| formula | system | method | remark | result |
|---|---|---|---|---|
| non-crystalline InGaZnO4 | In atom (with a share of the trapped electrons; neighbours O at 2.19, 2.23, 2.35 and 2.36 Å; nearest metal Zn at 2.69 Å; 3.23 Å from the defect) at interstitial H (charge -1; as a hydroxyl; nearest metals Ga at 2.5 Å, In at 2.6 Å, Zn at 2.8 Å, Zn at 2.9 Å and In at 3.1 Å) | LAK on r2SCAN geometries | such values missed their lab check, which had only other elements; a learned potential made the glass; it may ionize in a larger cell; metals trap two of the electrons, and in HSE06 such forms are almost never as stable as charge +1; the sign means little, as η is near 1 | nuclear quadrupole interaction constant C_Q(¹¹⁵In) -248 MHz; electric-field-gradient (EFG) asymmetry η 0.94 |
| amorphous oxide of In and Zn in the atomic ratio 5:1 | In atom (neighbours O at 2.14, 2.16, 2.17, 2.25, 2.25 and 2.29 Å; nearest metal In at 3.08 Å; 2.72 Å from the defect) at interstitial H (charge +1; as a hydroxyl; nearest metals In at 2.6 Å, In at 2.7 Å, In at 2.7 Å, In at 2.8 Å and In at 3.0 Å) | HSE06 on r2SCAN geometries | such values missed their lab check, which had only other elements; a learned potential made the glass | nuclear quadrupole interaction constant C_Q(¹¹⁵In) 138 MHz; electric-field-gradient (EFG) asymmetry η 0.77 |
| amorphous In-Ga-Zn oxide (In:Ga:Zn = 10:1:1) | In atom (bonded to 4 O and 1 H; to 5 O without the defect; 1.95 Å from the defect) at interstitial H (charge -1; as H on metal; nearest metals In at 1.9 Å, In at 1.9 Å, In at 2.4 Å, Zn at 2.7 Å and In at 3.0 Å) | HSE06 on r2SCAN geometries | such values missed their lab check, which had only other elements; a learned potential made the glass; usually not the lowest form at this charge | nuclear quadrupole interaction constant C_Q(¹¹⁵In) 316 MHz |
| In-Ga-Zn oxide (amorphous, 4:2:3 metal atomic ratio) | In atom (neighbours O at 2.01, 2.07, 2.08 and 2.58 Å; H at 1.89 Å; nearest metal Ga at 3.07 Å; 1.89 Å from the defect) at an O vacancy holding one H (charge +1; as H on metal; the missing O was bonded to 2 In and 2 Zn; nearest metals In at 2.0 Å, Zn at 2.2 Å, In at 2.3 Å, Zn at 2.6 Å and In at 3.4 Å) | r2SCAN meta-GGA | such values missed their lab check, which had only other elements; a learned potential made the glass; the sign means little, as η is near 1 | nuclear quadrupole interaction constant C_Q(¹¹⁵In) 154 MHz; electric-field-gradient (EFG) asymmetry η 0.98 |
| amorphous In2O3 | In atom (neighbours O at 2.04, 2.10, 2.13 and 2.25 Å; nearest metal In at 3.13 Å; 3.85 Å from the defect) at an O vacancy (charge +2; the missing O was bonded to 4 In; nearest metals In at 2.1 Å, In at 2.2 Å, In at 2.3 Å, In at 2.7 Å and In at 3.5 Å) | r2SCAN meta-GGA | such values missed their lab check, which had only other elements; a learned potential made the glass; the structure isn't a minimum in HSE06; includes a lasting rearrangement of the glass | nuclear quadrupole interaction constant C_Q(¹¹⁵In) -365 MHz; electric-field-gradient (EFG) asymmetry η 0.77 |
| amorphous In-Ga-Zn oxide (In:Ga:Zn = 4:1:1) | In atom (neighbours O at 2.09, 2.10, 2.12, 2.16 and 2.22 Å; nearest metal Zn at 3.12 Å; 2.29 Å from the defect) at an O vacancy (charge +2; the missing O was bonded to 4 In; nearest metals In at 2.3 Å, In at 2.3 Å, In at 2.5 Å, In at 2.6 Å and Ga at 3.7 Å) | LAK on r2SCAN geometries | such values missed their lab check, which had only other elements; a learned potential made the glass | nuclear quadrupole interaction constant C_Q(¹¹⁵In) 345 MHz; electric-field-gradient (EFG) asymmetry η 0.39 |
| amorphous In-Ga-Zn oxide (In:Ga:Zn = 1:1:4) | In atom (bonded to 6 O; 3.53 Å from the defect) at an O vacancy holding two H (charge 0; as two H on metals; the missing O was bonded to 1 In and 3 Zn; nearest metals Zn at 1.9 Å, Zn at 2.1 Å, Zn at 2.3 Å, In at 2.6 Å and Zn at 3.1 Å) | HSE06 on r2SCAN geometries | such values missed their lab check, which had only other elements; a learned potential made the glass | nuclear quadrupole interaction constant C_Q(¹¹⁵In) 99 MHz |
| In-Ga-Zn oxide (amorphous, 5:1:3 metal atomic ratio) | In atom (bonded to 5 O; 3.58 Å from the defect) at interstitial H (charge +1; as a hydroxyl; nearest metals In at 2.5 Å, In at 2.5 Å, In at 3.0 Å, In at 3.0 Å and In at 3.0 Å) | HSE06 on r2SCAN geometries | such values missed their lab check, which had only other elements; a learned potential made the glass | nuclear quadrupole interaction constant C_Q(¹¹⁵In) 252 MHz |